Computed values

With DFT-r2SCAN, we obtain for PbSe2O5 in P2_1/c a root-mean-square displacement of oxygen atoms along a at 298 K of 0.146 Å, an RMS atomic displacement (O, b axis, 298 K) of 0.141 Å and a root mean square atomic displacement (O, ∥ c, 298 K) of 0.147 Å.